Calculations on Ti₂NiPd₃Si₂Ge₂ (space group C2, monoclinic) with PBEsol yield a formation energy from the elements of -0.5 eV per atom.
With r²SCAN, we obtain for a substitutional Si impurity at the In site (Si_In) in ordered In₀.₅Al₀.₅As₀.₂₅Sb₀.₇₅ (space group C2, monoclinic) (substituted fraction x = 1/8) a cell parameter a of 8.751 angstrom, a unit-cell edge length b of 12.39 angstrom, a lattice parameter c of 6.228 angstrom, a ⟨d_NN⟩ (dopant site, 4-fold coordination) of 2.590 angstrom and a ΔV_atom/V_atom of -0.964 %.
Calculations on the (110) surface of AgCu9 (space group P4/mmm) (7.3 Å film) with PBEsol yield a density of electronic states g(E) within roughly 0.2 eV on either side of the Fermi level of 0.341 states/eV per atom.
With r²SCAN, we obtain for a substitutional Sn impurity at the Ge site (Sn_Ge) (site 1 of 2) in Ba₄Ge₂O (space group P2₁/m, monoclinic) (substituted fraction x = 1/8) a density of electronic states g(E) within roughly 0.4 eV on either side of the Fermi level of 0.289 states/eV per atom.
Calculations on Cu₂HgGeTeS₃ (space group Cm, monoclinic) with PBEsol yield a formation energy from the elements of -0.3 eV per atom.
With r²SCAN+rVV10, we obtain for a substitutional Pb impurity at the Al site (Pb_Al) (site 9 of 9) in PtAgCuAl₉ (space group P4mm, tetragonal) (substituted fraction x = 1/36) a density of electronic states g(E) within roughly 0.4 eV on either side of the Fermi level of 0.290 states/eV per atom.
With HSE06, we obtain for a substitutional Zn impurity at the Mn site (Zn_Mn) in TiMnRuAl (space group F4̄3m, cubic) (substituted fraction x = 1/8) a density of electronic states g(E) within roughly 0.4 eV on either side of the Fermi level of 0.338 states/eV per atom, a spin polarization P close to the Fermi level of 42.30 %, a total spin magnetic moment of the cell of 26.91 μ_B and a largest atomic spin magnetic moment of 4.136 μ_B.
With r²SCAN, we obtain for a substitutional Ca impurity at the Sr site (Ca_Sr) (next to 4 In and 3 Sn) in Sr₂InSn (space group P2₁/m, monoclinic) (substituted fraction x = 1/16) a density of electronic states g(E) within roughly 0.4 eV on either side of the Fermi level of 0.483 states/eV per atom.
Calculations on the (1 0 1) surface of Pt₅PdZn₄ (space group P4/mmm, tetragonal) (11.1 Å thick) with r²SCAN yield a surface energy of 1.9 J m-2.
With r²SCAN+SOC, we obtain for AuIn₂Sn₂Sb (space group R3̄m, rhombohedral) a formation energy from the elements of 0.0 eV per atom.
Calculations on CaPtAs (space group P6̄m2, hexagonal) with HSE06 yield a density of electronic states g(E) within roughly 0.2 eV on either side of the Fermi level of 0.347 states/eV per atom and a mean carrier speed at the Fermi energy of 8.156 10⁵ m/s.
Calculations on the (1 1 0) surface of BaGeAs₂ (space group I4̄2d, tetragonal) (15.8 Å thick) with GAM (remark: doubtful: it includes the strain energy of another functional's geometry) yield a surface energy of 0.2 J m-2.
Calculations on BaCa₂Mg₂In₂ (space group R3̄m, rhombohedral) with r²SCAN yield a density of electronic states g(E) within roughly 0.4 eV on either side of the Fermi level of 0.506 states/eV per atom.
Calculations on a neutral O-site vacancy (V_O) in Ba₂ZrPdO₆ (space group Fm3̄m, cubic) (40 atoms per supercell, pure elements as reference) with r²SCAN yield an E_form of 2.5 eV.
Calculations on the (1 0 0) surface of CuO (space group I4/m, tetragonal) (10.3 Å thick) with optPBE-vdW yield a vacuum work function of 5.0 eV. Experiment gives CuO (C2/c) a work function of 5.34 eV (photoemission).
Calculations on a film with its surfaces parallel to the (001) planes of Ti₅O₂ (around 8 Å in thickness) with PBEsol yield a density of electronic states g(E) within roughly 0.2 eV on either side of the Fermi level of 0.887 states/eV per atom.